According to optB88-vdW//r2SCAN+rVV10, HfCl4 adsorbed on a full inhibitor layer of HCOOH (bound by HCOOH + OH* → CHO2* + H2O; 4.1 per nm²), less one molecule per cell, on amorphous SiO₂ with 4.1 OH/nm² (cell footprint 1.45 nm²) (remark: not checked against measurements; one patch of a glass that a learned potential made; the slab has a lower form) has an E_ads of the molecule (negative = bound) of -1.05 eV.